We ran r²SCAN on V<sub>2</sub>Ni<sub>6</sub>Pt (space group C2/m, monoclinic) and found that its states at the Fermi level is 0.83 per eV per atom.
We ran r²SCAN on Ba<sub>2</sub>Pt<sub>8</sub>Ge (space group Amm2, orthorhombic) and found that its states at the Fermi level is 0.45 per eV per atom.
When Rb<sub>5</sub>Pu<sub>3</sub>O<sub>12</sub> (space group P-62m, hexagonal) is calculated with r²SCAN+U, the states at the Fermi level is 0.045 per eV per atom.
We ran r²SCAN+rVV10 on TaTe<sub>5</sub> (space group Cmcm, orthorhombic) and found that its states at the Fermi level is 0.47 per eV per atom.
We ran r²SCAN on LaIrAuAl<sub>5</sub> (space group Imm2, orthorhombic) and found that its states at the Fermi level is 0.29 per eV per atom.
When Hf<sub>2</sub>CoAl<sub>3</sub> (space group P6<sub>3</sub>/mmc, hexagonal) is calculated with r²SCAN, the states at the Fermi level is 0.50 per eV per atom.
We ran r²SCAN+rVV10 on La2IrCl (space group R-3m, rhombohedral) and found that its states at the Fermi level is 0.33 per eV per atom.
We ran r²SCAN on Ti<sub>2</sub>CoB<sub>2</sub> (space group P4/mbm, tetragonal) and found that its states at the Fermi level is 0.39 per eV per atom.
When AgTa<sub>2</sub>S<sub>4</sub> (space group P-3m1, trigonal) is calculated with r²SCAN+rVV10, the states at the Fermi level is 0.32 per eV per atom.
When VCo2Zn (space group Fm-3m) is calculated with r²SCAN, the states at the Fermi level is 0.35 per eV per atom.
When AgCuS<sub>4</sub> (space group P2/c, monoclinic) is calculated with r²SCAN, the states at the Fermi level is 0.047 per eV per atom.
When ZrPt<sub>2</sub>Zn<sub>2</sub> (space group P2<sub>1</sub>/m, monoclinic) is calculated with r²SCAN, the states at the Fermi level is 0.33 per eV per atom.
When Y<sub>2</sub>Ru<sub>3</sub>Sn<sub>5</sub> (space group Ibam, orthorhombic) is calculated with r²SCAN, the states at the Fermi level is 0.22 per eV per atom.
We ran r²SCAN on CaMgAg<sub>4</sub> (space group C2/m, monoclinic) and found that its states at the Fermi level is 0.36 per eV per atom.
When Ag<sub>3</sub>Cu<sub>4</sub>F<sub>12</sub> (space group C2/m, monoclinic) is calculated with r²SCAN+U, the states at the Fermi level is 0.57 per eV per atom.
When V<sub>8</sub>Ga<sub>4</sub>CN<sub>3</sub> (space group P-3m1, trigonal) is calculated with r²SCAN, the states at the Fermi level is 0.68 per eV per atom.
We ran r²SCAN on CaAl3 (space group Pmmn) and found that its states at the Fermi level is 0.36 per eV per atom.
We ran r²SCAN on TiV<sub>3</sub>Al<sub>2</sub> (space group P4/nmm, tetragonal) and found that its states at the Fermi level is 0.52 per eV per atom.
When Ti4MoCu (space group P4/mmm) is calculated with r²SCAN, the states at the Fermi level is 1.29 per eV per atom.
When K<sub>2</sub>Zn<sub>3</sub>SnAs<sub>4</sub> (space group Cm, monoclinic) is calculated with r²SCAN+rVV10, the states at the Fermi level is 0.012 per eV per atom.
We ran r²SCAN on YMnSi (space group Pnma, orthorhombic) and found that its states at the Fermi level is 0.79 per eV per atom.
We ran r²SCAN on Pd8Bi2S (space group Immm) and found that its states at the Fermi level is 0.48 per eV per atom.
When PuOsB<sub>4</sub> (space group Cmmm, orthorhombic) is calculated with r²SCAN, the states at the Fermi level is 0.32 per eV per atom.
When Sc<sub>2</sub>CoCu (space group Fm-3m, cubic) is calculated with r²SCAN, the states at the Fermi level is 0.53 per eV per atom.
When ReBe<sub>2</sub> (space group P6<sub>3</sub>/mmc, hexagonal) is calculated with r²SCAN, the states at the Fermi level is 0.33 per eV per atom.
When HfZrTiNi<sub>2</sub>Pd<sub>2</sub>As<sub>4</sub> (space group Pm, monoclinic) is calculated with r²SCAN, the states at the Fermi level is 0.13 per eV per atom.
We ran r²SCAN on Pd<sub>2</sub>GaAl<sub>8</sub> (space group C2/m, monoclinic) and found that its states at the Fermi level is 0.22 per eV per atom.
When Sc2Zr3Sb3 (space group P63/mcm) is calculated with r²SCAN, the states at the Fermi level is 0.81 per eV per atom.
When NiCu<sub>15</sub> (space group P-6m2, hexagonal) is calculated with r²SCAN, the states at the Fermi level is 0.37 per eV per atom.
When Zr<sub>2</sub>Pt<sub>2</sub>In (space group P4<sub>2</sub>/mnm, tetragonal) is calculated with r²SCAN, the states at the Fermi level is 0.53 per eV per atom.
We ran r²SCAN on YRh<sub>6</sub>Sb<sub>4</sub> (space group P-6m2, hexagonal) and found that its states at the Fermi level is 0.50 per eV per atom.
We ran r²SCAN+rVV10 on Y<sub>6</sub>ZnTe<sub>5</sub> (space group C2/m, monoclinic) and found that its states at the Fermi level is 0.36 per eV per atom.